Crystal  System  Method  Result
second transition state in the aqueous cleavage of the B-N bond of B(OH)2-NHBH2 (a cluster model of boron nitride) by water (helped by H3PO4)  3 further explicit waters, etchant at 1 mol/L, associative path; at this point: 2 H transfers  ωB97M-V/SMD//B3LYP-D4  WBI(B–N_leaving) 0.66; IAO partial charge of the central B 0.87 e; IAO partial charge of the leaving nitrogen atom -0.83 e
first transition state in the aqueous cleavage of the B-N bond of B(OH)2-NHB(NH2)2 (a cluster model of boron nitride) by OH⁻  3 further explicit waters, etchant at 1 mol/L, associative path; at this point: B-O forms and H transfer  ωB97M-V/SMD//B3LYP-D4  WBI(B–N_leaving) 0.89; IAO partial charge of the central B 0.85 e; IAO partial charge of the leaving nitrogen atom -0.88 e; WBI of the forming B–O bond 0.35
second intermediate in the aqueous cleavage of the B-N bond of B(OH)2-NHSiH3 (a cluster model of SiBN) by F⁻  3 further explicit waters, etchant at 1 mol/L, associative path; at this point: adduct  ωB97M-V/SMD//B3LYP-D4  WBI(B–N_leaving) 0.58; IAO partial charge of the central B 0.92 e; IAO partial charge of the leaving nitrogen atom -0.90 e; new-bond B–F Wiberg index 0.69